Relaxed structures from a DFT study of these cases:
- an N vacancy with added H near the interface of SiO2 on the polar faces of GaN
- an N vacancy near the interface of SiO2 on the polar faces of GaN

They can include metastable forms and reference structures, such as a clean host or a free molecule. Learned potentials proposed many of the starting structures, and made any amorphous part.

A periodic cell (Ga79H7N74O73Si33), relaxed in HSE06:
266
Lattice="11.4786 0 0 -0.4415 11.4701 0 0.483 -0.349 25.1699" pbc="T T T"
N 2.329 8.844 0.449
N 8.481 7.201 0.51
N 4.613 11.111 0.623
N 9.407 4.178 0.698
N 3.252 5.728 0.729
N 0.145 6.48 0.72
N 5.433 8.005 0.707
N 1.042 3.459 0.845
N 6.272 4.877 0.751
N 10.733 9.557 0.832
N 1.916 0.455 0.859
N 10.336 1.179 0.904
N 7.209 1.921 0.905
N 7.738 10.347 0.861
N 4.141 2.716 0.98
Ga 4.095 9.344 1.232
Ga 11.155 4.733 1.347
Ga 8.038 5.428 1.263
Ga 1.907 7.057 1.272
Ga 10.275 7.729 1.259
Ga 7.221 8.539 1.338
Ga 1.051 10.083 1.323
Ga 6.777 0.11 1.4
Ga 3.742 0.881 1.369
Ga 8.994 2.42 1.422
Ga 2.792 3.988 1.441
Ga 5.026 6.195 1.391
Ga 0.585 1.698 1.496
Ga 5.905 3.19 1.545
Ga 9.477 10.881 1.496
N 8.088 5.483 3.247
N 10.268 7.764 3.247
N 4.112 9.311 3.231
N 3.701 0.89 3.347
N 11.187 4.717 3.296
N 5.019 6.244 3.334
N 1.925 7.04 3.254
N 7.212 8.521 3.292
N 1.04 10.062 3.286
N 6.769 0.112 3.357
N 0.604 1.668 3.414
N 8.967 2.412 3.367
N 2.797 3.971 3.373
N 9.436 10.83 3.418
N 5.896 3.199 3.458
Ga 9.414 4.217 3.914
Ga 0.141 6.514 3.894
Ga 5.433 8.041 3.934
Ga 2.367 8.809 3.933
Ga 10.759 9.526 3.949
Ga 1.931 0.37 3.965
Ga 10.308 1.156 4.011
Ga 7.209 1.896 4.011
Ga 4.114 2.68 4.017
Ga 1.029 3.464 3.984
Ga 6.366 4.999 4.02
Ga 3.242 5.763 3.954
Ga 8.527 7.236 3.952
Ga 7.654 10.303 3.974
Ga 4.562 11.072 3.969
N 9.455 4.177 5.824
N 1.915 0.37 5.918
N 7.182 1.912 5.947
N 1.042 3.442 5.911
N 3.253 5.757 5.9
N 0.142 6.517 5.867
N 8.518 7.234 5.917
N 5.435 8.041 5.909
N 2.364 8.822 5.895
N 10.758 9.535 5.905
N 7.644 10.305 5.932
N 4.557 11.082 5.932
N 10.309 1.131 5.955
N 4.115 2.696 5.971
N 6.384 5.015 5.982
Ga 0.61 1.661 6.547
Ga 8.965 2.426 6.496
Ga 11.192 4.712 6.489
Ga 1.918 7.032 6.496
Ga 10.267 7.769 6.534
Ga 9.425 10.8 6.54
Ga 6.767 0.124 6.564
Ga 3.668 0.894 6.553
Ga 5.894 3.241 6.577
Ga 2.775 3.989 6.558
Ga 5.013 6.258 6.582
Ga 7.204 8.517 6.562
Ga 4.122 9.304 6.577
Ga 1.024 10.071 6.567
Ga 8.209 5.418 6.701
N 8.917 2.445 8.422
N 11.181 4.711 8.431
N 1.886 7.063 8.424
N 6.75 0.162 8.523
N 3.64 0.911 8.506
N 0.603 1.661 8.503
N 5.855 3.295 8.542
N 2.715 4.009 8.5
N 4.903 6.294 8.545
N 10.204 7.786 8.504
N 7.165 8.57 8.534
N 0.998 10.09 8.545
N 9.423 10.805 8.492
N 4.113 9.323 8.556
Ga 9.306 4.319 8.872
Ga 10.261 1.182 8.984
Ga 0.124 6.518 8.979
Ga 7.166 1.98 9.124
Ga 4.039 2.731 9.074
Ga 2.315 8.802 9.137
Ga 4.537 11.14 9.12
Ga 1.895 0.396 9.214
Ga 0.963 3.449 9.165
Ga 3.137 5.786 9.18
Ga 5.432 8.027 9.218
Ga 10.733 9.546 9.209
Ga 7.655 10.368 9.157
Ga 8.466 7.384 9.289
Ga 6.034 5.016 9.423
H 7.354 6.017 9.408
N 0.184 6.543 10.845
N 10.199 1.204 10.857
N 9.259 4.281 10.886
N 3.949 2.764 10.957
N 7.087 1.979 11.072
N 3.176 5.778 11.112
N 2.344 8.813 11.085
N 7.712 10.385 11.107
N 4.508 11.161 11.103
N 0.841 3.442 11.183
N 8.494 7.315 11.242
N 5.453 8.055 11.245
N 10.767 9.505 11.25
N 1.895 0.417 11.266
N 6.111 4.941 11.389
Ga 11.02 4.854 11.506
Ga 4.098 9.352 11.464
Ga 8.896 2.476 11.571
Ga 6.775 0.182 11.681
Ga 3.705 1.046 11.72
Ga 0.396 1.588 11.682
Ga 7.958 5.467 11.748
Ga 10.337 7.613 11.692
Ga 9.512 10.935 11.654
Ga 5.67 3.099 11.789
Ga 2.658 4.004 11.784
Ga 1.843 7.014 11.776
Ga 7.23 8.655 11.91
Ga 1.072 10.052 11.914
Ga 4.838 6.29 12.026
O 10.596 6.01 13.02
O 10.952 0.382 13.147
O 4.829 2.049 13.227
H 2.665 3.933 13.315
H 1.614 6.989 13.291
O 6.612 -0.108 13.426
O 8.99 2.101 13.353
O 8.177 5.246 13.526
O 7.372 9.003 13.691
O 1.47 9.806 13.659
O 4.733 6.438 13.838
Si 9.815 1.008 14.196
Si 9.577 5.573 14.222
Si 7.052 10.432 14.387
O 8.474 11.212 14.679
Si 4.913 2.437 14.826
O 6.018 3.641 14.885
O 10.124 4.298 15.015
O 3.071 8.084 14.98
Si 2.351 9.527 14.963
O 3.547 10.634 14.971
Si 3.866 6.697 15.172
O 9.555 6.853 15.217
O 3.466 2.93 15.338
O 10.559 1.72 15.437
O 2.771 5.495 15.352
O 0.953 3.515 15.727
O 6.109 10.306 15.71
O 5.38 1.22 15.762
Si 10.865 3.226 15.954
Si 2.461 4.033 15.961
O 7.327 5.853 16.007
Si 4.722 11.097 15.989
Si 6.744 4.326 16.165
O 1.489 9.654 16.307
Si 8.484 6.947 16.413
O 4.733 6.798 16.578
O 7.875 3.315 16.707
O 8.164 8.52 16.672
O 10.467 9.869 16.864
O 5.599 4.456 17.305
O 10.317 3.333 17.489
O 2.624 4.108 17.542
Si 0.461 9.61 17.52
Si 8.995 9.646 17.505
O 4.228 10.804 17.498
O 8.085 10.968 17.694
O 9.088 6.445 17.828
Si 5.245 5.938 17.876
Si 8.785 3.204 18.052
O 0.528 8.171 18.286
O 0.859 10.8 18.559
O 6.587 6.435 18.684
O 8.529 1.821 18.824
Si 2.735 4.856 18.948
Si 4.86 -0.181 19.03
Si 7.986 0.315 19
O 4.056 5.801 18.955
Si 8.121 5.971 19.044
O 9.367 9.207 19.023
O 8.331 4.364 19.096
O 6.4 0.265 19.165
O 1.445 5.799 19.207
O 3.971 1.153 19.282
Si 0.982 7.303 19.582
O 2.877 3.644 19.985
O 4.009 10.046 20.009
Si 1.175 -0.148 20.093
O 2.263 8.038 20.229
O 1.643 1.384 20.322
Si 3.118 2.087 20.306
O 8.138 11.089 20.343
O 8.6 6.63 20.427
Si 9.415 10.11 20.375
O 10.679 11.101 20.527
O 11.22 7.156 20.634
Si 2.862 9.36 20.941
O 1.665 10.437 21.063
Si 9.758 7.368 21.284
O 9.452 8.948 21.479
O 3.976 2.176 21.668
O 5.37 0.034 22.357
O 3.259 8.907 22.454
Si 4.849 1.472 22.812
O 9.65 6.75 22.801
O 5.737 8.952 23.437
O 4.957 4.49 23.502
O 11.077 4.605 23.543
O 1.159 7.636 23.521
O 6.056 2.242 23.576
O 9.826 2.229 23.613
O 8.388 4.404 23.642
O 2.361 5.029 23.577
O 1.147 1.159 23.744
O 6.988 6.556 23.668
O 7.808 -0.258 23.829
O 4.289 6.913 23.825
O 8.327 8.627 23.846
Si 2.331 8.682 23.786
O 9.925 10.637 23.843
Ga 5.621 10.694 23.799
Ga 0.799 5.889 23.933
Si 8.542 7.043 23.942
O 1.697 10.185 23.885
O 3.72 1.036 23.96
Si 9.82 3.765 24.046
Ga 6.628 4 23.971
Ga 10.879 0.877 24.101
Si 3.808 5.378 24.103
Si 5.755 7.551 24.108
Si 2.345 0.264 24.271
Si 8.461 10.156 24.264
H 1.545 3.051 24.995
H 11.161 9.328 24.987
H 7.645 1.537 25.052
H 4.712 2.38 25.136

A periodic cell (Ga79H7N74O73Si33, charge -1, net moment 1 μB), relaxed in HSE06:
266
Lattice="11.4786 0 0 -0.4415 11.4701 0 0.483 -0.349 25.1699" pbc="T T T"
N 2.319 8.873 0.438
N 8.475 7.239 0.496
N 4.609 11.142 0.606
N 9.403 4.208 0.679
N 6.264 4.907 0.727
N 3.241 5.755 0.708
N 0.143 6.502 0.702
N 5.422 8.042 0.676
N 1.035 3.491 0.844
N 10.732 9.601 0.808
N 7.738 10.394 0.833
N 1.909 0.488 0.854
N 10.337 1.214 0.892
N 7.211 1.95 0.878
N 4.127 2.747 0.965
Ga 8.033 5.459 1.242
Ga 10.286 7.77 1.228
Ga 4.089 9.376 1.224
Ga 11.147 4.764 1.348
Ga 1.901 7.084 1.268
Ga 7.208 8.588 1.304
Ga 1.048 10.116 1.325
Ga 6.773 0.144 1.391
Ga 3.737 0.91 1.366
Ga 8.993 2.452 1.415
Ga 2.783 4.022 1.445
Ga 5.016 6.23 1.36
Ga 0.581 1.732 1.505
Ga 5.899 3.211 1.512
Ga 9.474 10.918 1.489
N 8.086 5.524 3.219
N 1.924 7.068 3.245
N 10.297 7.811 3.199
N 7.198 8.579 3.238
N 4.112 9.34 3.217
N 6.77 0.147 3.341
N 3.701 0.914 3.336
N 11.179 4.75 3.294
N 5.009 6.283 3.294
N 1.048 10.098 3.279
N 0.602 1.707 3.42
N 8.97 2.449 3.355
N 5.892 3.213 3.418
N 2.788 4.005 3.373
N 9.44 10.871 3.405
Ga 9.407 4.25 3.91
Ga 0.141 6.547 3.9
Ga 8.54 7.317 3.854
Ga 5.442 8.071 3.921
Ga 2.372 8.836 3.934
Ga 10.765 9.568 3.944
Ga 1.931 0.406 3.972
Ga 10.305 1.195 4.027
Ga 7.214 1.927 4.009
Ga 4.111 2.707 4.004
Ga 1.017 3.504 4.01
Ga 6.34 5.02 3.951
Ga 3.247 5.798 3.956
Ga 7.658 10.342 3.97
Ga 4.566 11.1 3.966
N 9.412 4.229 5.835
N 8.555 7.367 5.763
N 1.919 0.408 5.92
N 7.201 1.932 5.937
N 4.109 2.716 5.943
N 1.012 3.494 5.943
N 6.349 5.016 5.888
N 3.276 5.786 5.898
N 0.149 6.541 5.867
N 5.466 8.059 5.888
N 2.381 8.838 5.891
N 10.778 9.59 5.889
N 7.664 10.35 5.918
N 4.571 11.098 5.923
N 10.308 1.187 5.966
Ga 8.134 5.562 6.412
Ga 3.684 0.914 6.55
Ga 11.131 4.758 6.545
Ga 1.932 7.045 6.512
Ga 10.287 7.819 6.527
Ga 6.785 0.146 6.571
Ga 0.61 1.695 6.574
Ga 8.96 2.475 6.557
Ga 5.897 3.239 6.571
Ga 2.78 4.016 6.55
Ga 5.052 6.273 6.59
Ga 7.238 8.56 6.556
Ga 4.15 9.311 6.577
Ga 1.046 10.097 6.567
Ga 9.441 10.845 6.555
H 8.445 6.064 7.898
N 1.964 7.025 8.438
N 6.786 0.126 8.52
N 3.669 0.897 8.494
N 0.622 1.691 8.541
N 8.934 2.421 8.481
N 5.833 3.188 8.499
N 2.722 4.028 8.483
N 11.009 4.749 8.485
N 5.135 6.213 8.55
N 10.315 7.849 8.476
N 7.246 8.57 8.523
N 4.17 9.286 8.549
N 1.059 10.101 8.534
N 9.464 10.83 8.505
Ga 0.153 6.53 9.005
Ga 10.28 1.183 9.055
Ga 7.168 1.936 9.138
Ga 4.056 2.734 9.057
Ga 0.938 3.537 9.125
Ga 2.364 8.787 9.13
Ga 4.573 11.12 9.111
Ga 1.945 0.397 9.189
Ga 9.106 4.258 9.214
Ga 3.307 5.767 9.164
Ga 8.56 7.294 9.246
Ga 5.534 7.989 9.214
Ga 10.786 9.568 9.203
Ga 7.702 10.344 9.177
Ga 6.51 4.893 9.317
N 4.014 2.763 10.942
N 0.235 6.542 10.877
N 10.296 1.182 10.965
N 7.148 1.945 11.096
N 0.953 3.511 11.131
N 3.271 5.791 11.084
N 2.398 8.818 11.078
N 7.758 10.371 11.123
N 4.554 11.153 11.084
N 9.388 4.182 11.167
N 5.518 8.05 11.239
N 10.826 9.502 11.208
N 1.964 0.421 11.274
N 8.555 7.304 11.271
N 6.22 4.942 11.379
Ga 4.161 9.341 11.446
Ga 0.547 1.684 11.475
Ga 11.116 4.865 11.611
Ga 6.816 0.151 11.714
Ga 3.784 1.051 11.722
Ga 8.945 2.396 11.733
Ga 5.744 3.116 11.748
Ga 10.387 7.632 11.696
Ga 9.551 10.879 11.732
Ga 2.762 4.03 11.753
Ga 8.04 5.457 11.812
Ga 1.924 7.011 11.758
Ga 7.292 8.634 11.928
Ga 1.101 10.042 11.897
Ga 4.936 6.271 11.993
O 10.701 6.012 13.113
O 4.862 2.023 13.21
O 10.704 -0.019 13.347
H 2.72 3.951 13.285
H 1.741 6.931 13.276
O 6.107 11.227 13.433
O 8.865 1.876 13.465
O 8.219 5.321 13.607
O 1.422 9.698 13.641
O 7.385 8.944 13.727
O 4.722 6.424 13.819
Si 9.695 0.798 14.329
Si 9.649 5.552 14.271
Si 6.954 10.325 14.457
Si 4.924 2.394 14.809
O 6.029 3.598 14.896
O 10.133 4.199 14.99
O 3.071 8.062 15.03
Si 2.289 9.472 14.957
O 3.415 10.649 14.985
O 8.258 11.159 14.985
Si 3.86 6.658 15.157
O 3.477 2.891 15.324
O 2.761 5.452 15.341
O 9.639 6.775 15.339
O 10.542 1.607 15.461
O 5.372 1.159 15.74
O 0.952 3.421 15.715
O 5.928 10.142 15.713
Si 10.858 3.121 15.938
Si 2.451 3.981 15.936
Si 4.623 11.053 15.986
O 7.336 5.803 16.06
Si 6.747 4.277 16.18
O 1.403 9.589 16.29
Si 8.494 6.895 16.456
O 4.728 6.73 16.572
O 7.87 3.258 16.724
O 8.129 8.465 16.675
O 10.396 9.881 16.883
O 5.595 4.395 17.319
O 10.315 3.263 17.482
O 2.604 4.066 17.523
Si 0.395 9.603 17.514
Si 8.92 9.62 17.5
O 4.138 10.812 17.509
O 7.971 10.908 17.724
Si 5.23 5.879 17.876
O 9.073 6.43 17.893
Si 8.787 3.148 18.059
O 0.461 8.179 18.307
O 0.821 10.803 18.536
O 6.559 6.366 18.719
O 8.513 1.77 18.842
Si 2.692 4.832 18.919
O 4.029 5.752 18.947
Si 4.793 -0.174 19.032
Si 7.92 0.283 19.022
O 9.296 9.173 19.02
O 8.339 4.312 19.108
Si 8.098 5.918 19.079
O 6.331 0.275 19.184
O 1.411 5.793 19.153
O 3.908 1.161 19.284
Si 0.945 7.285 19.57
O 2.786 3.634 19.981
O 3.944 10.053 20.012
Si 1.116 -0.168 20.076
O 2.235 8.004 20.223
O 1.591 1.356 20.344
Si 3.055 2.085 20.311
Si 9.358 10.083 20.362
O 8.066 11.045 20.364
O 8.567 6.576 20.47
O 10.611 11.094 20.484
O 11.197 7.112 20.634
Si 2.805 9.342 20.93
O 1.578 10.387 21.044
Si 9.738 7.342 21.285
O 9.439 8.924 21.467
O 3.932 2.192 21.662
O 5.347 0.058 22.341
O 3.224 8.913 22.442
Si 4.829 1.497 22.795
O 9.65 6.764 22.818
O 5.722 8.982 23.402
O 6.044 2.271 23.541
O 4.946 4.515 23.484
O 11.074 4.622 23.52
O 2.353 5.063 23.547
O 1.131 7.669 23.524
O 9.822 2.252 23.596
O 8.379 4.416 23.62
O 6.983 6.59 23.649
O 1.146 1.192 23.73
O 7.796 -0.227 23.794
O 4.283 6.937 23.803
Si 2.308 8.71 23.786
O 8.317 8.665 23.829
Ga 5.611 10.722 23.782
O 9.918 10.675 23.811
Ga 0.789 5.912 23.92
Si 8.533 7.082 23.938
O 1.694 10.221 23.875
O 3.715 1.066 23.957
Si 9.814 3.788 24.029
Ga 6.618 4.024 23.952
Ga 10.88 0.909 24.094
Si 3.797 5.405 24.085
Si 5.744 7.584 24.082
Si 8.457 10.198 24.24
Si 2.339 0.297 24.27
H 7.66 1.558 25.025
H 1.536 3.079 24.993
H 11.165 9.384 24.966
H 4.674 2.41 25.121
